crystal; system; functional; remark; result
a Si dangling bond (backed by two C and one N) near the interface of nitrided SiO2 on 4H-SiC(11-20); 0.6 Å into the 4H-SiC from interface 1, total charge 0, reaction: Si• + NH3 → Si-NH2 + H; HISS; "one path at one site in one model; the bonds that change differ from those named; not checked against measurements"; "forward barrier 1.40 eV; reverse barrier 0.47 eV; reaction energy (final less initial state) 0.93 eV"
V_O defect in the interface region of a-SiO2 on a-InGaZnO4, interface model 2; 5.4 Å into the amorphous SiO2 from interface 1, total charge +1, reaction: Si-H-Si → Si-Si + H on a nearby anion; HISS; "one path at one site in one model; not checked against measurements"; forward barrier 2.36 eV
ordinary In–O bond in the vicinity of the interface of amorphous Al2O3 on amorphous InGaZn4O7; 2.0 Å into the amorphous InGaZn4O7 from interface 2, total charge 0, reaction: among the atoms of In-O + HF, a step that breaks In-O, Zn-F, Zn-O, Zn-O, O-H and Al-O and forms In-F, Zn-O, Zn-O, Zn-F, O-Al, Al-O and O-H; HISS; "one path at one site in one model; a more direct path may be much lower; not checked against measurements"; "forward barrier 0.67 eV; reverse barrier 1.47 eV"
dangling bond on a silicon atom with two Si and one O nearest neighbors, in the vicinity of the SiO2/Si(001) interface; 1.2 Å into the Si from interface 1, total charge 0, reaction: Si-H → bare Si + H in a nearby bond; r2SCAN meta-GGA; "one path at one site in one model; the same calculation in HSE06 missed its lab check"; "forward barrier 2.86 eV; reverse barrier 0.52 eV; reaction energy (final less initial state) 2.35 eV"
N3≡Si• dangling bond near the Si3N4/Al0.25Ga0.75N polar-face interfaces; 1.0 Å into the amorphous Si3N4 from interface 2, the N face, (000-1), of Al0.25Ga0.75N against Si3N4, total charge 0, reaction: Si-H → bare Si + H on a nearby anion; HSE06 hybrid DFT; "one path at one site in one model; a route with other bond changes is lower; not checked against measurements"; "forward barrier 2.89 eV; reverse barrier 1.37 eV"
ordinary In–O bond in the vicinity of the interface of amorphous Al2O3 on amorphous InGaZnO4; 2.0 Å into the amorphous InGaZnO4 from interface 1, total charge 0, reaction: In-O + NH3 → In-NH2 + H-O; r2SCAN+rVV10; "one path at one site in one model; the bonds that change differ from those named; an end point may not be fully relaxed; more than one step, with one saddle converged; not checked against measurements"; forward barrier 1.01 eV
N vacancy near the interface of Si3N4 deposited on the polar faces of GaN; 0.8 Å into the GaN from interface 2, the N face, (000-1), of GaN against Si3N4, total charge +2, reaction: H in the N vacancy → the vacancy + H on a nearby anion; HSE06 hybrid DFT; "one path at one site in one model; not checked against measurements"; "forward barrier 1.85 eV; reverse barrier 3.59 eV; reaction energy (final less initial state) -1.73 eV"
Si dangling bond backed by two Si and one Ge near the interface of the HfO2/SiO2 stack on Si0.75Ge0.25(001) strained to Si; 0.4 Å into the Si0.75Ge0.25 from interface 1, the upper (001) face of Si0.75Ge0.25 against SiO2, total charge 0, reaction: among the atoms of Si• + HF, a step that breaks Ge-Si, Hf-F and O-H and forms Si-F and Si-H; r2SCAN meta-GGA; "one path at one site in one model; a more direct path may be much lower; not checked against measurements"; "forward barrier 2.87 eV; reverse barrier 2.07 eV"